Relaxed structures from a DFT study of an adlayer of CoCp on Co/Si-terminated CoSi2(110)

They can include metastable forms and reference structures, such as a clean host or a free molecule. Learned potentials proposed many of the starting structures, and made any amorphous part.

A slab (C5Co41H5Si80), relaxed in rev-vdW-DF2 with the first 72 atoms held:
131
Lattice="13.1029 0 0 -4.3676 12.3535 0 0 0 27.5" pbc="T T F"
Co 0 0 6
Co 6.551 0 6
Si 2.184 0.772 6
Si 8.735 0.772 6
Si 0 2.316 6
Si 6.551 2.316 6
Co 2.184 3.088 6
Co 8.735 3.088 6
Si 4.368 3.861 6
Si 10.919 3.861 6
Si 2.184 5.405 6
Si 8.735 5.405 6
Co -2.184 6.177 6
Co 4.368 6.177 6
Si 0 6.949 6
Si 6.551 6.949 6
Si -2.184 8.493 6
Si 4.368 8.493 6
Co 0 9.265 6
Co 6.552 9.265 6
Si 2.184 10.037 6
Si 8.735 10.037 6
Si 0 11.581 6
Si 6.551 11.581 6
Co 3.276 0 7.891
Co 9.827 0 7.891
Si 5.46 0.772 7.891
Si 12.011 0.772 7.891
Si 3.276 2.316 7.891
Si 9.827 2.316 7.891
Co -1.092 3.088 7.891
Co 5.459 3.088 7.891
Si 1.092 3.861 7.891
Si 7.643 3.861 7.891
Si -1.092 5.405 7.891
Si 5.46 5.405 7.891
Co 1.092 6.177 7.891
Co 7.643 6.177 7.891
Si 3.276 6.949 7.891
Si 9.827 6.949 7.891
Si 1.092 8.493 7.891
Si 7.643 8.493 7.891
Co -3.276 9.265 7.891
Co 3.276 9.265 7.891
Si -1.092 10.037 7.891
Si 5.46 10.037 7.891
Si -3.276 11.581 7.891
Si 3.276 11.581 7.891
Co 0 0 9.783
Co 6.551 0 9.783
Si 2.184 0.772 9.783
Si 8.735 0.772 9.783
Si 0 2.316 9.783
Si 6.551 2.316 9.783
Co 2.184 3.088 9.783
Co 8.735 3.088 9.783
Si 4.368 3.861 9.783
Si 10.919 3.861 9.783
Si 2.184 5.405 9.783
Si 8.735 5.405 9.783
Co -2.184 6.177 9.783
Co 4.368 6.177 9.783
Si 0 6.949 9.783
Si 6.551 6.949 9.783
Si -2.184 8.493 9.783
Si 4.368 8.493 9.783
Co 0 9.265 9.783
Co 6.552 9.265 9.783
Si 2.184 10.037 9.783
Si 8.735 10.037 9.783
Si 0 11.581 9.783
Si 6.551 11.581 9.783
Co 9.825 0.005 11.647
Co 5.462 3.083 11.647
Co 12.008 3.091 11.631
Co 1.086 6.177 11.646
Co -3.271 9.264 11.648
Co -1.088 12.351 11.632
Si 5.471 0.761 11.698
Si 12.026 0.768 11.7
Si 3.261 2.32 11.699
Si 9.817 2.328 11.698
Si 1.101 3.848 11.7
Si 7.66 3.851 11.696
Si -1.106 5.411 11.698
Si 5.432 5.405 11.694
Co 7.625 6.19 11.682
Si 3.285 6.923 11.695
Si 9.842 6.936 11.696
Si 1.078 8.506 11.696
Si 7.633 8.519 11.695
Co 3.294 9.253 11.679
Si -1.078 10.031 11.698
Si 5.488 10.037 11.695
Si -3.284 11.594 11.699
Si 3.259 11.591 11.696
Si 2.213 0.752 13.538
Si 8.736 0.759 13.529
Si -0.029 2.337 13.539
Si 6.554 2.328 13.528
Si 10.949 3.84 13.547
Si 4.354 3.859 13.521
Si 2.186 5.393 13.523
Si 8.76 5.388 13.539
Si 0.012 6.953 13.528
Si -2.194 8.488 13.528
Si 2.162 10.053 13.542
Si 8.731 10.052 13.521
Si -0.028 11.601 13.546
Si 6.565 11.583 13.523
Co 0.014 0.019 13.581
Co 6.539 0.008 13.58
Co 2.171 3.07 13.581
Co 8.749 3.081 13.58
Co -2.172 6.167 13.58
Co 4.353 6.156 13.584
Si 6.639 6.885 13.577
Si 4.273 8.558 13.577
Co -0.011 9.275 13.58
Co 6.566 9.285 13.586
Co 5.454 7.724 15.214
H 3.156 7.99 16.849
H 4.471 5.621 16.859
H 7.129 6.142 16.881
C 4.928 6.607 16.875
C 6.333 6.883 16.891
C 4.235 7.858 16.877
C 6.508 8.306 16.893
H 7.46 8.832 16.887
C 5.213 8.909 16.886
H 5.003 9.975 16.867

A slab (C5Co41H5Si80), relaxed in rev-vdW-DF2 with the first 72 atoms held:
131
Lattice="13.1029 0 0 -4.3676 12.3535 0 0 0 27.5" pbc="T T F"
Co 0 0 6
Co 6.551 0 6
Si 2.184 0.772 6
Si 8.735 0.772 6
Si 0 2.316 6
Si 6.551 2.316 6
Co 2.184 3.088 6
Co 8.735 3.088 6
Si 4.368 3.861 6
Si 10.919 3.861 6
Si 2.184 5.405 6
Si 8.735 5.405 6
Co -2.184 6.177 6
Co 4.368 6.177 6
Si 0 6.949 6
Si 6.551 6.949 6
Si -2.184 8.493 6
Si 4.368 8.493 6
Co 0 9.265 6
Co 6.552 9.265 6
Si 2.184 10.037 6
Si 8.735 10.037 6
Si 0 11.581 6
Si 6.551 11.581 6
Co 3.276 0 7.891
Co 9.827 0 7.891
Si 5.46 0.772 7.891
Si 12.011 0.772 7.891
Si 3.276 2.316 7.891
Si 9.827 2.316 7.891
Co -1.092 3.088 7.891
Co 5.459 3.088 7.891
Si 1.092 3.861 7.891
Si 7.643 3.861 7.891
Si -1.092 5.405 7.891
Si 5.46 5.405 7.891
Co 1.092 6.177 7.891
Co 7.643 6.177 7.891
Si 3.276 6.949 7.891
Si 9.827 6.949 7.891
Si 1.092 8.493 7.891
Si 7.643 8.493 7.891
Co -3.276 9.265 7.891
Co 3.276 9.265 7.891
Si -1.092 10.037 7.891
Si 5.46 10.037 7.891
Si -3.276 11.581 7.891
Si 3.276 11.581 7.891
Co 0 0 9.783
Co 6.551 0 9.783
Si 2.184 0.772 9.783
Si 8.735 0.772 9.783
Si 0 2.316 9.783
Si 6.551 2.316 9.783
Co 2.184 3.088 9.783
Co 8.735 3.088 9.783
Si 4.368 3.861 9.783
Si 10.919 3.861 9.783
Si 2.184 5.405 9.783
Si 8.735 5.405 9.783
Co -2.184 6.177 9.783
Co 4.368 6.177 9.783
Si 0 6.949 9.783
Si 6.551 6.949 9.783
Si -2.184 8.493 9.783
Si 4.368 8.493 9.783
Co 0 9.265 9.783
Co 6.552 9.265 9.783
Si 2.184 10.037 9.783
Si 8.735 10.037 9.783
Si 0 11.581 9.783
Si 6.551 11.581 9.783
Co 3.281 0 11.646
Co -1.094 3.093 11.648
Co 5.463 3.086 11.631
Co 1.088 6.18 11.632
Co 7.646 6.172 11.646
Co 3.27 9.266 11.648
Si 5.474 0.766 11.698
Si 12.039 0.771 11.695
Si 3.267 2.329 11.7
Si 9.81 2.326 11.696
Si 7.654 3.849 11.698
Si 1.107 3.857 11.7
Si -1.103 5.416 11.698
Si 5.445 5.409 11.7
Si 3.284 6.937 11.699
Si 9.844 6.94 11.696
Si 1.077 8.5 11.698
Si 7.616 8.493 11.695
Co 9.81 9.278 11.679
Si -1.077 10.025 11.696
Si 5.469 10.012 11.695
Si -3.286 11.608 11.695
Si 3.262 11.594 11.696
Co 5.478 12.341 11.682
Si 2.182 0.785 13.524
Si 8.711 0.789 13.539
Si 0.015 2.317 13.521
Si 6.522 2.338 13.547
Si 4.397 3.841 13.539
Si 10.918 3.849 13.528
Si 2.156 5.426 13.538
Si 8.736 5.418 13.529
Si 0.028 6.929 13.546
Si 6.54 6.947 13.523
Si -2.161 8.477 13.541
Si 4.371 8.48 13.521
Si 2.194 10.044 13.527
Si -0.013 11.578 13.529
Co 0.014 0.02 13.586
Co 6.54 0.01 13.58
Co 2.198 3.108 13.58
Co 8.722 3.096 13.58
Co -2.171 6.169 13.58
Co 4.355 6.159 13.581
Co 6.537 9.244 13.584
Co 0.011 9.256 13.58
Si 8.828 9.969 13.577
Si 6.462 11.642 13.578
Co 7.65 10.805 15.214
H 8.677 8.729 16.845
H 12.386 0.71 16.891
H 6.003 9.168 16.86
C 8.188 9.7 16.875
C 6.777 9.931 16.875
C 8.848 10.974 16.886
H -3.18 11.136 16.865
C 6.564 11.346 16.894
H 5.598 11.846 16.886
C 7.844 11.991 16.895

A slab (C5Co41H5Si80), relaxed in rev-vdW-DF2 with the first 72 atoms held:
131
Lattice="13.1029 0 0 -4.3676 12.3535 0 0 0 27.5" pbc="T T F"
Co 0 0 6
Co 6.551 0 6
Si 2.184 0.772 6
Si 8.735 0.772 6
Si 0 2.316 6
Si 6.551 2.316 6
Co 2.184 3.088 6
Co 8.735 3.088 6
Si 4.368 3.861 6
Si 10.919 3.861 6
Si 2.184 5.405 6
Si 8.735 5.405 6
Co -2.184 6.177 6
Co 4.368 6.177 6
Si 0 6.949 6
Si 6.551 6.949 6
Si -2.184 8.493 6
Si 4.368 8.493 6
Co 0 9.265 6
Co 6.552 9.265 6
Si 2.184 10.037 6
Si 8.735 10.037 6
Si 0 11.581 6
Si 6.551 11.581 6
Co 3.276 0 7.891
Co 9.827 0 7.891
Si 5.46 0.772 7.891
Si 12.011 0.772 7.891
Si 3.276 2.316 7.891
Si 9.827 2.316 7.891
Co -1.092 3.088 7.891
Co 5.459 3.088 7.891
Si 1.092 3.861 7.891
Si 7.643 3.861 7.891
Si -1.092 5.405 7.891
Si 5.46 5.405 7.891
Co 1.092 6.177 7.891
Co 7.643 6.177 7.891
Si 3.276 6.949 7.891
Si 9.827 6.949 7.891
Si 1.092 8.493 7.891
Si 7.643 8.493 7.891
Co -3.276 9.265 7.891
Co 3.276 9.265 7.891
Si -1.092 10.037 7.891
Si 5.46 10.037 7.891
Si -3.276 11.581 7.891
Si 3.276 11.581 7.891
Co 0 0 9.783
Co 6.551 0 9.783
Si 2.184 0.772 9.783
Si 8.735 0.772 9.783
Si 0 2.316 9.783
Si 6.551 2.316 9.783
Co 2.184 3.088 9.783
Co 8.735 3.088 9.783
Si 4.368 3.861 9.783
Si 10.919 3.861 9.783
Si 2.184 5.405 9.783
Si 8.735 5.405 9.783
Co -2.184 6.177 9.783
Co 4.368 6.177 9.783
Si 0 6.949 9.783
Si 6.551 6.949 9.783
Si -2.184 8.493 9.783
Si 4.368 8.493 9.783
Co 0 9.265 9.783
Co 6.552 9.265 9.783
Si 2.184 10.037 9.783
Si 8.735 10.037 9.783
Si 0 11.581 9.783
Si 6.551 11.581 9.783
Co 5.447 3.071 11.62
Co 7.657 6.197 11.635
Co 3.278 0.004 11.658
Co 9.825 0.008 11.652
Si 5.47 0.758 11.686
Si 12.021 0.766 11.699
Si 3.26 2.321 11.685
Si 9.794 2.336 11.727
Co 11.999 3.092 11.667
Si 1.104 3.854 11.705
Si 7.642 3.857 11.672
Si -1.104 5.415 11.701
Si 5.456 5.402 11.672
Co 1.099 6.178 11.652
Si 3.305 6.925 11.727
Si 9.838 6.956 11.686
Si 1.082 8.501 11.7
Si 7.646 8.507 11.686
Co -3.269 9.275 11.652
Co 3.283 9.255 11.665
Si -1.077 10.033 11.701
Si 5.472 10.03 11.7
Si -3.285 11.595 11.701
Si 3.265 11.591 11.706
Si 2.192 0.783 13.542
Si 8.755 0.77 13.542
Si 0.015 2.327 13.533
Si 2.176 5.423 13.541
Si -0.013 6.947 13.537
Si -2.187 8.487 13.543
Si 8.729 10.033 13.543
Si 2.192 10.051 13.535
Si 0.007 11.591 13.542
Si 6.554 11.57 13.537
Co 0.009 0.006 13.578
Co 6.551 0.043 13.584
Si 6.499 2.39 13.553
Co 2.227 3.104 13.584
Co 8.65 3.103 13.612
Si 4.459 3.837 13.554
Si 10.879 3.859 13.55
Si 8.667 5.399 13.56
Co 4.41 6.103 13.613
Co 10.883 6.171 13.561
Si 6.568 6.888 13.556
Si 4.376 8.459 13.553
Co 6.557 9.232 13.56
Co 0.002 9.275 13.578
Co 6.717 4.891 14.903
H 7.96 2.945 16.622
H 5.255 3.04 16.601
C 7.353 3.847 16.605
C 5.926 3.896 16.597
C 7.845 5.193 16.602
C 5.531 5.27 16.582
H 8.89 5.492 16.627
H 4.508 5.641 16.58
C 6.717 6.074 16.59
H 6.754 7.161 16.603

A slab (C5Co41H5Si80), relaxed in rev-vdW-DF2 with the first 72 atoms held:
131
Lattice="13.1029 0 0 -4.3676 12.3535 0 0 0 27.5" pbc="T T F"
Co 0 0 6
Co 6.551 0 6
Si 2.184 0.772 6
Si 8.735 0.772 6
Si 0 2.316 6
Si 6.551 2.316 6
Co 2.184 3.088 6
Co 8.735 3.088 6
Si 4.368 3.861 6
Si 10.919 3.861 6
Si 2.184 5.405 6
Si 8.735 5.405 6
Co -2.184 6.177 6
Co 4.368 6.177 6
Si 0 6.949 6
Si 6.551 6.949 6
Si -2.184 8.493 6
Si 4.368 8.493 6
Co 0 9.265 6
Co 6.552 9.265 6
Si 2.184 10.037 6
Si 8.735 10.037 6
Si 0 11.581 6
Si 6.551 11.581 6
Co 3.276 0 7.891
Co 9.827 0 7.891
Si 5.46 0.772 7.891
Si 12.011 0.772 7.891
Si 3.276 2.316 7.891
Si 9.827 2.316 7.891
Co -1.092 3.088 7.891
Co 5.459 3.088 7.891
Si 1.092 3.861 7.891
Si 7.643 3.861 7.891
Si -1.092 5.405 7.891
Si 5.46 5.405 7.891
Co 1.092 6.177 7.891
Co 7.643 6.177 7.891
Si 3.276 6.949 7.891
Si 9.827 6.949 7.891
Si 1.092 8.493 7.891
Si 7.643 8.493 7.891
Co -3.276 9.265 7.891
Co 3.276 9.265 7.891
Si -1.092 10.037 7.891
Si 5.46 10.037 7.891
Si -3.276 11.581 7.891
Si 3.276 11.581 7.891
Co 0 0 9.783
Co 6.551 0 9.783
Si 2.184 0.772 9.783
Si 8.735 0.772 9.783
Si 0 2.316 9.783
Si 6.551 2.316 9.783
Co 2.184 3.088 9.783
Co 8.735 3.088 9.783
Si 4.368 3.861 9.783
Si 10.919 3.861 9.783
Si 2.184 5.405 9.783
Si 8.735 5.405 9.783
Co -2.184 6.177 9.783
Co 4.368 6.177 9.783
Si 0 6.949 9.783
Si 6.551 6.949 9.783
Si -2.184 8.493 9.783
Si 4.368 8.493 9.783
Co 0 9.265 9.783
Co 6.552 9.265 9.783
Si 2.184 10.037 9.783
Si 8.735 10.037 9.783
Si 0 11.581 9.783
Si 6.551 11.581 9.783
Co 9.842 0.02 11.635
Co 3.264 9.248 11.619
Co 3.284 0.001 11.653
Si 5.49 0.747 11.727
Si 12.023 0.78 11.686
Si 3.266 2.324 11.699
Si 9.831 2.329 11.686
Co -1.084 3.099 11.651
Co 5.467 3.078 11.668
Si 1.108 3.856 11.701
Si 7.657 3.853 11.701
Si -1.101 5.418 11.701
Si 5.449 5.414 11.705
Co 1.095 6.181 11.657
Co 7.642 6.185 11.653
Si 3.286 6.935 11.685
Si 9.838 6.943 11.7
Si 1.076 8.498 11.686
Si 7.611 8.513 11.727
Co 9.815 9.269 11.667
Si -1.08 10.03 11.706
Si 5.459 10.033 11.672
Si -3.287 11.591 11.7
Si 3.273 11.579 11.672
Si 2.172 0.772 13.537
Si -0.004 2.311 13.543
Si 4.373 3.878 13.533
Si 10.916 3.855 13.544
Si 2.189 5.416 13.543
Si 8.739 5.392 13.537
Si 6.57 6.949 13.541
Si 0.009 6.958 13.543
Si -2.172 8.504 13.534
Si -0.006 11.598 13.541
Si 8.754 0.71 13.559
Si 6.564 2.278 13.551
Co 2.186 3.099 13.578
Co 8.743 3.055 13.56
Co -2.175 6.182 13.578
Co 4.368 6.221 13.584
Si 4.314 8.57 13.554
Co 0.041 9.279 13.584
Co 6.466 9.281 13.612
Si 2.271 10.011 13.553
Si 8.697 10.036 13.552
Si 6.489 11.578 13.556
Co 2.227 12.277 13.612
Co 8.703 12.349 13.56
Co 4.558 11.065 14.904
H 8.825 0.97 16.616
H 3.243 9.11 16.606
H 5.949 9.2 16.592
C 3.852 10.011 16.6
C 5.28 10.058 16.589
C 3.365 11.354 16.6
C 5.68 11.435 16.591
H 2.32 11.655 16.612
H 6.703 11.804 16.605
C 4.494 12.237 16.597

A slab (C5Co41H5Si80), relaxed in rev-vdW-DF2 with the first 72 atoms held:
131
Lattice="13.1029 0 0 -4.3676 12.3535 0 0 0 27.5" pbc="T T F"
Co 0 0 6
Co 6.551 0 6
Si 2.184 0.772 6
Si 8.735 0.772 6
Si 0 2.316 6
Si 6.551 2.316 6
Co 2.184 3.088 6
Co 8.735 3.088 6
Si 4.368 3.861 6
Si 10.919 3.861 6
Si 2.184 5.405 6
Si 8.735 5.405 6
Co -2.184 6.177 6
Co 4.368 6.177 6
Si 0 6.949 6
Si 6.551 6.949 6
Si -2.184 8.493 6
Si 4.368 8.493 6
Co 0 9.265 6
Co 6.552 9.265 6
Si 2.184 10.037 6
Si 8.735 10.037 6
Si 0 11.581 6
Si 6.551 11.581 6
Co 3.276 0 7.891
Co 9.827 0 7.891
Si 5.46 0.772 7.891
Si 12.011 0.772 7.891
Si 3.276 2.316 7.891
Si 9.827 2.316 7.891
Co -1.092 3.088 7.891
Co 5.459 3.088 7.891
Si 1.092 3.861 7.891
Si 7.643 3.861 7.891
Si -1.092 5.405 7.891
Si 5.46 5.405 7.891
Co 1.092 6.177 7.891
Co 7.643 6.177 7.891
Si 3.276 6.949 7.891
Si 9.827 6.949 7.891
Si 1.092 8.493 7.891
Si 7.643 8.493 7.891
Co -3.276 9.265 7.891
Co 3.276 9.265 7.891
Si -1.092 10.037 7.891
Si 5.46 10.037 7.891
Si -3.276 11.581 7.891
Si 3.276 11.581 7.891
Co 0 0 9.783
Co 6.551 0 9.783
Si 2.184 0.772 9.783
Si 8.735 0.772 9.783
Si 0 2.316 9.783
Si 6.551 2.316 9.783
Co 2.184 3.088 9.783
Co 8.735 3.088 9.783
Si 4.368 3.861 9.783
Si 10.919 3.861 9.783
Si 2.184 5.405 9.783
Si 8.735 5.405 9.783
Co -2.184 6.177 9.783
Co 4.368 6.177 9.783
Si 0 6.949 9.783
Si 6.551 6.949 9.783
Si -2.184 8.493 9.783
Si 4.368 8.493 9.783
Co 0 9.265 9.783
Co 6.552 9.265 9.783
Si 2.184 10.037 9.783
Si 8.735 10.037 9.783
Si 0 11.581 9.783
Si 6.551 11.581 9.783
Co 3.283 0.011 11.65
Co 7.631 6.16 11.619
Co -3.262 9.285 11.634
Si 5.475 0.768 11.701
Si 12.024 0.765 11.7
Si 3.267 2.33 11.701
Si 9.816 2.326 11.705
Co -1.094 3.097 11.655
Co 5.462 3.092 11.655
Si 7.653 3.847 11.686
Si 1.103 3.854 11.699
Si -1.125 5.425 11.727
Si 5.443 5.409 11.686
Co 1.08 6.181 11.669
Si 3.288 6.941 11.705
Si 9.825 6.946 11.672
Si 1.081 8.502 11.7
Si 7.641 8.491 11.672
Co 3.284 9.266 11.655
Si -1.08 10.045 11.685
Si 5.489 10.012 11.726
Si -3.272 11.595 11.686
Si 3.266 11.589 11.699
Co 5.467 12.344 11.67
Si 2.183 0.765 13.545
Si 8.737 0.791 13.531
Si 0.006 2.304 13.535
Si 6.554 2.329 13.545
Si 4.379 3.867 13.544
Si 10.934 3.863 13.54
Si 2.199 5.413 13.532
Si 4.364 8.508 13.54
Si 2.17 10.038 13.535
Si 6.567 11.541 13.549
Si -0.006 11.577 13.544
Co 6.553 0.011 13.578
Co 2.193 3.094 13.579
Co 8.734 3.132 13.584
Si 8.681 5.481 13.555
Co 4.408 6.189 13.584
Co 10.832 6.194 13.612
Si -0.041 6.949 13.551
Si 6.639 6.922 13.553
Si -2.246 8.491 13.556
Co 6.595 9.189 13.612
Co -0.033 9.261 13.559
Si 8.754 9.977 13.557
Co 8.743 12.322 13.559
Co 8.927 7.989 14.905
H 7.607 6.037 16.609
H 10.313 6.127 16.601
C 8.217 6.938 16.603
C 9.645 6.985 16.594
C 7.729 8.28 16.6
C 10.044 8.362 16.594
H 6.684 8.582 16.609
H -2.036 8.733 16.609
C 8.858 9.164 16.596
H 8.82 10.251 16.613

A slab (C10Co42H10Si80), relaxed in rev-vdW-DF2 with the first 72 atoms held:
142
Lattice="13.1029 0 0 -4.3676 12.3535 0 0 0 27.5" pbc="T T F"
Co 0 0 6
Co 6.551 0 6
Si 2.184 0.772 6
Si 8.735 0.772 6
Si 0 2.316 6
Si 6.551 2.316 6
Co 2.184 3.088 6
Co 8.735 3.088 6
Si 4.368 3.861 6
Si 10.919 3.861 6
Si 2.184 5.405 6
Si 8.735 5.405 6
Co -2.184 6.177 6
Co 4.368 6.177 6
Si 0 6.949 6
Si 6.551 6.949 6
Si -2.184 8.493 6
Si 4.368 8.493 6
Co 0 9.265 6
Co 6.552 9.265 6
Si 2.184 10.037 6
Si 8.735 10.037 6
Si 0 11.581 6
Si 6.551 11.581 6
Co 3.276 0 7.891
Co 9.827 0 7.891
Si 5.46 0.772 7.891
Si 12.011 0.772 7.891
Si 3.276 2.316 7.891
Si 9.827 2.316 7.891
Co -1.092 3.088 7.891
Co 5.459 3.088 7.891
Si 1.092 3.861 7.891
Si 7.643 3.861 7.891
Si -1.092 5.405 7.891
Si 5.46 5.405 7.891
Co 1.092 6.177 7.891
Co 7.643 6.177 7.891
Si 3.276 6.949 7.891
Si 9.827 6.949 7.891
Si 1.092 8.493 7.891
Si 7.643 8.493 7.891
Co -3.276 9.265 7.891
Co 3.276 9.265 7.891
Si -1.092 10.037 7.891
Si 5.46 10.037 7.891
Si -3.276 11.581 7.891
Si 3.276 11.581 7.891
Co 0 0 9.783
Co 6.551 0 9.783
Si 2.184 0.772 9.783
Si 8.735 0.772 9.783
Si 0 2.316 9.783
Si 6.551 2.316 9.783
Co 2.184 3.088 9.783
Co 8.735 3.088 9.783
Si 4.368 3.861 9.783
Si 10.919 3.861 9.783
Si 2.184 5.405 9.783
Si 8.735 5.405 9.783
Co -2.184 6.177 9.783
Co 4.368 6.177 9.783
Si 0 6.949 9.783
Si 6.551 6.949 9.783
Si -2.184 8.493 9.783
Si 4.368 8.493 9.783
Co 0 9.265 9.783
Co 6.552 9.265 9.783
Si 2.184 10.037 9.783
Si 8.735 10.037 9.783
Si 0 11.581 9.783
Si 6.551 11.581 9.783
Co 3.277 0.004 11.631
Co 5.458 3.084 11.631
Co 1.094 6.181 11.631
Co 3.273 9.261 11.631
Si 5.471 0.76 11.7
Si 12.041 0.771 11.691
Si 3.264 2.328 11.7
Si 9.797 2.317 11.691
Co 11.993 3.105 11.68
Si 7.651 3.831 11.694
Si 1.11 3.855 11.698
Si -1.099 5.434 11.695
Si 5.442 5.41 11.698
Co 7.662 6.159 11.682
Si 3.287 6.936 11.7
Si 9.857 6.948 11.691
Si 1.08 8.505 11.701
Si 7.613 8.493 11.691
Co 9.809 9.282 11.68
Si -1.074 10.032 11.698
Si 5.466 10.008 11.694
Si -3.283 11.611 11.694
Si 3.257 11.587 11.698
Co 5.478 12.336 11.683
Si 2.204 0.775 13.532
Si 8.689 0.786 13.529
Si 0.045 2.303 13.528
Si 6.53 2.313 13.53
Si 4.404 3.847 13.53
Si 2.149 5.417 13.53
Si 0.02 6.951 13.532
Si 6.507 6.964 13.528
Si -2.14 8.479 13.529
Si 4.348 8.489 13.529
Si 2.218 10.025 13.53
Si -0.037 11.595 13.53
Co 0.025 0.018 13.587
Co 2.209 3.102 13.585
Co 8.709 3.071 13.586
Si 10.999 3.787 13.56
Si 8.662 5.475 13.563
Co -2.159 6.194 13.588
Co 4.344 6.163 13.585
Co 6.525 9.249 13.587
Co 0.023 9.279 13.585
Si 8.812 9.962 13.56
Si 6.475 11.65 13.564
Co 2.158 12.34 13.585
Co 9.833 4.623 15.207
Co 7.656 10.809 15.207
H 10.439 2.395 16.839
H -0.964 4.511 16.843
H 8.572 8.688 16.84
H -3.145 11.018 16.836
H 12.544 0.698 16.867
H 7.906 3.357 16.864
C 10.154 3.444 16.871
C 8.817 3.95 16.878
C 11.053 4.562 16.873
C 8.889 5.381 16.891
C 10.271 5.759 16.881
H 8.037 6.057 16.883
H 10.66 6.774 16.872
H 5.927 9.284 16.872
C 8.142 9.686 16.872
C 6.746 9.999 16.881
C 8.876 10.918 16.869
C 6.617 11.425 16.893
H 5.679 11.976 16.887
C 7.933 11.992 16.88

A slab (C10Co42H10Si80), relaxed in rev-vdW-DF2 with the first 72 atoms held:
142
Lattice="13.1029 0 0 -4.3676 12.3535 0 0 0 27.5" pbc="T T F"
Co 0 0 6
Co 6.551 0 6
Si 2.184 0.772 6
Si 8.735 0.772 6
Si 0 2.316 6
Si 6.551 2.316 6
Co 2.184 3.088 6
Co 8.735 3.088 6
Si 4.368 3.861 6
Si 10.919 3.861 6
Si 2.184 5.405 6
Si 8.735 5.405 6
Co -2.184 6.177 6
Co 4.368 6.177 6
Si 0 6.949 6
Si 6.551 6.949 6
Si -2.184 8.493 6
Si 4.368 8.493 6
Co 0 9.265 6
Co 6.552 9.265 6
Si 2.184 10.037 6
Si 8.735 10.037 6
Si 0 11.581 6
Si 6.551 11.581 6
Co 3.276 0 7.891
Co 9.827 0 7.891
Si 5.46 0.772 7.891
Si 12.011 0.772 7.891
Si 3.276 2.316 7.891
Si 9.827 2.316 7.891
Co -1.092 3.088 7.891
Co 5.459 3.088 7.891
Si 1.092 3.861 7.891
Si 7.643 3.861 7.891
Si -1.092 5.405 7.891
Si 5.46 5.405 7.891
Co 1.092 6.177 7.891
Co 7.643 6.177 7.891
Si 3.276 6.949 7.891
Si 9.827 6.949 7.891
Si 1.092 8.493 7.891
Si 7.643 8.493 7.891
Co -3.276 9.265 7.891
Co 3.276 9.265 7.891
Si -1.092 10.037 7.891
Si 5.46 10.037 7.891
Si -3.276 11.581 7.891
Si 3.276 11.581 7.891
Co 0 0 9.783
Co 6.551 0 9.783
Si 2.184 0.772 9.783
Si 8.735 0.772 9.783
Si 0 2.316 9.783
Si 6.551 2.316 9.783
Co 2.184 3.088 9.783
Co 8.735 3.088 9.783
Si 4.368 3.861 9.783
Si 10.919 3.861 9.783
Si 2.184 5.405 9.783
Si 8.735 5.405 9.783
Co -2.184 6.177 9.783
Co 4.368 6.177 9.783
Si 0 6.949 9.783
Si 6.551 6.949 9.783
Si -2.184 8.493 9.783
Si 4.368 8.493 9.783
Co 0 9.265 9.783
Co 6.552 9.265 9.783
Si 2.184 10.037 9.783
Si 8.735 10.037 9.783
Si 0 11.581 9.783
Si 6.551 11.581 9.783
Co 3.278 0.005 11.63
Co 5.457 3.084 11.63
Co 1.094 6.182 11.631
Co 3.273 9.261 11.631
Si 5.471 0.76 11.7
Si 12.041 0.771 11.692
Si 3.264 2.329 11.701
Si 9.797 2.317 11.691
Co 11.993 3.105 11.68
Si 7.65 3.831 11.694
Si 1.11 3.856 11.698
Si -1.099 5.435 11.695
Si 5.441 5.41 11.698
Co 7.662 6.159 11.682
Si 3.287 6.937 11.701
Si 9.857 6.948 11.691
Si 1.08 8.505 11.701
Si 7.613 8.493 11.69
Co 9.81 9.282 11.679
Si -1.073 10.033 11.698
Si 5.466 10.008 11.694
Si -3.283 11.612 11.694
Si 3.258 11.587 11.698
Co 5.478 12.336 11.683
Si 2.205 0.775 13.532
Si 8.689 0.786 13.528
Si 0.045 2.304 13.529
Si 6.53 2.314 13.53
Si 4.404 3.848 13.53
Si 2.148 5.418 13.53
Si 0.02 6.952 13.532
Si 6.507 6.964 13.528
Si -2.14 8.48 13.529
Si 4.348 8.49 13.529
Si 2.218 10.026 13.529
Si -0.038 11.595 13.531
Co 0.026 0.018 13.588
Co 2.209 3.102 13.585
Co 8.708 3.071 13.587
Si 10.999 3.787 13.56
Si 8.661 5.474 13.563
Co -2.16 6.195 13.588
Co 4.344 6.163 13.585
Co 6.527 9.248 13.587
Co 0.024 9.279 13.585
Si 8.814 9.962 13.558
Si 6.477 11.649 13.564
Co 2.158 12.34 13.585
Co 9.834 4.624 15.207
Co 7.657 10.805 15.207
H 10.446 2.398 16.842
H -0.96 4.517 16.839
H 8.59 8.686 16.834
H -3.148 11.027 16.843
H 12.523 0.692 16.875
H 7.912 3.355 16.868
C 10.159 3.447 16.872
C 8.822 3.95 16.88
C 11.057 4.566 16.87
C 8.89 5.381 16.89
C 10.272 5.761 16.878
H 8.038 6.056 16.882
H 10.659 6.777 16.866
H 5.939 9.259 16.86
C 8.15 9.68 16.868
C 6.752 9.98 16.875
C 8.873 10.918 16.872
C 6.61 11.405 16.892
H 5.667 11.948 16.885
C 7.921 11.984 16.884
